DFT results

PBE+D3(BJ) run on ordered GaSe0.5S0.5 (space group P-6m2, #187), point defect V_{Ga}^× (next to 1 Ga and 3 S), 32-site supercell, all Δμ = 0 relative to the elemental phases finished: ΔEf = 3.24 eV
DFT (LDA) run on Bi4SeTe2 (space group R-3m, #166), point defect V_{Se}^×, 28-site supercell, all Δμ = 0 relative to the elemental phases (remark: doubtful: it includes the strain energy of another functional's geometry) finished: ΔEf = 2.07 eV
DFT-r2SCAN run on ordered In0.4Ga0.4Al0.2P (space group Cm, #8), point defect Cu_{i}^×, 30-site supercell, all Δμ = 0 relative to the elemental phases finished: ΔEf = 2.22 eV
DFT-PBEsol run on Ba2CLi2S (space group P-6m2, #187), point defect V_{C}^×, 24-site supercell, all Δμ = 0 relative to the elemental phases finished: ΔEf = -0.25 eV